DFT results

Q: What does r2SCAN+rVV10 give for CsLi2TlCl6 in Cm?
A: The electron mass (at 18° from the normal to the ab plane) is 0.51 m_e, the electron mass (along b) is 0.67 m_e and the electron mass (at 18° from a) is 1.2 m_e.

Q: What does r2SCAN+rVV10 give for Na₂Ir(OH)₆ in P1̄?
A: The electron mass (at 16° from [10−1]) is 25 m_e.

Q: What does r2SCAN+rVV10 give for Mo₂SeS₃ in P3m1?
A: The electron mass (in the ab plane) is 0.45 m_e.

Q: What does r2SCAN+U+rVV10 give for Rb3CdMn2Cl9 in P-3m1?
A: The electron mass (in the ab plane) is 0.37 m_e and the electron mass (along c) is 0.42 m_e.

Q: What does r2SCAN give for Y2TeO6 in P212121?
A: The electron mass (along a) is 0.61 m_e, the electron mass (along b) is 0.64 m_e and the electron mass (along c) is 0.68 m_e.

Q: What does r2SCAN+rVV10 give for C₁₀H₂₆Cl₂MgN₆O₈ in P1̄?
A: The electron mass (at 3° from [110]) is 2.2 m_e and the electron mass (at 6° from [1−10]) is 13 m_e.

Q: What does r2SCAN+rVV10 give for C₁₁H₁₃BrN₂O in P2₁?
A: The electron mass (along a) is 3.5 m_e and the electron mass (along b) is 7.4 m_e.

Q: What does r2SCAN+rVV10 give for Ba₂GaAsO in P2₁/m?
A: The electron mass (along b) is 0.15 m_e, the electron mass (at 20° from a) is 0.18 m_e and the electron mass (at 7° from [101]) is 1.0 m_e.